First-principles data

[r2SCAN+rVV10] (101) surface of α-cristobalite SiO2 with 4.9 Q³ silanols/nm², band of the symmetric Si-C stretch of CH3 bonded to Si (mixed with the Si-N stretch of N bonded to two C and Si; one mode per cell) at the reacting site after the step O-H* + SiMe2(NMe2)2 → O-SiMe2(NMe2)* + HNMe2, computational cell 1.6 nm² in area (remark: the product may have lower forms; less sure, as it couples to atoms that were held): band composition (share of the assigned motion) = 26 %
[r2SCAN+rVV10] Ge(100)-(2×1), with one H on each dimer atom, band of the skeletal bend at Ge bonded to three Ge and N (mixed with the torsion of CH3 bonded to N; motion of the slab's own bonds; one mode per cell) at the reacting site after the step Ge-H* + SiMe3(NMe2) → Ge-NMe2* + SiHMe3, 1.3 nm² cell (remark: the product may have lower forms): band composition (share of the assigned motion) = 28 %
[r2SCAN+rVV10] β-Si3N4(0001) functionalized with NH2 at 6.0/nm² and NH at 6.0/nm², band of the wag of NH2 bonded to Hf and Si (mixed with the twist of NH2 bonded to Hf and Si; the higher in wavenumber of 2 such; one mode per cell) at the reacting site after the step N-HfCl3* + NH3 → N-HfCl2(NH2)* + HCl (earlier: HfCl4 binds at N-H and loses Cl as HCl), computational cell 1.5 nm² in area (remark: the product may have lower forms): band composition (share of the assigned motion) = 71 %
[r2SCAN+rVV10] clean p(2×2)-reconstructed Si(100) surface with asymmetric dimers, band of the umbrella of CH3 bonded to C (mixed with the wag of CH2 bonded to C and N; 5 modes per cell) at the reacting site after the step Hf(NEtMe)4 → Hf(NEtMe)3* + NEtMe*, computational cell 1.2 nm² in area (remark: the product may have lower forms): band composition (share of the assigned motion) = 63 %
[r2SCAN+rVV10] (NH2 + H)/AlN(10-10) at full coverage (one NH2 atop each surface Al, one H atop each surface N), band of the bend of NH bonded to Al and Hf (mixed with the rock of NH2 bonded to Al; the lower in wavenumber of 2 such; one mode per cell) at the reacting site after the step N-H* + Hf(NEtMe)4 → N-Hf(NEtMe)3* + HNEtMe, computational cell 0.9 nm² in area (remark: noisy force constants; the product may have lower forms): band composition (share of the assigned motion) = 32 %
[r2SCAN+rVV10] Ru(0001) (clean), band of the skeletal bend at B bonded to two F and Ru (the higher in wavenumber of 2 such; one mode per cell) at the reacting site before the step F* + BF2* → BF3 (earlier: BF3 dissociates at its bond to F), computational cell 1.0 nm² in area: band composition (share of the assigned motion) = 62 %
[r2SCAN+rVV10] fluorinated wurtzite ZnO(10-10), with 11.9 F per nm², band of the antisymmetric Zn-F stretch of F bonded to two Zn (mixed with the antisymmetric Zn-O stretch of O bonded to four Zn; the lower in wavenumber of 2 such; 4 modes per cell), computational cell 1.3 nm² in area (remark: less sure, as it couples to atoms that were held): band composition (share of the assigned motion) = 29 %
[r2SCAN+rVV10] hydroxylated m-HfO2(-111) with 2.3 terminal and 2.3 bridging OH groups per nm², band of the bend of OH bonded to two Hf (mixed with the Hf-O stretch of OH bonded to two Hf; the 5th highest in wavenumber of 5 such; one mode per cell) at the reacting site after the step O-HfCl3* + H2O → O-HfCl2(OH)* + HCl (earlier: HfCl4 binds at O-H and loses Cl as HCl), computational cell 1.3 nm² in area (remark: the product may have lower forms): band composition (share of the assigned motion) = 65 %